Simulation summary

We ran r2SCAN on Fe₃Co₃Si₂ (space group Pmmm) and found that its mean imaginary dielectric constant ε₂ due to interband transitions at wavelengths of 800 to 2500 nm is 28.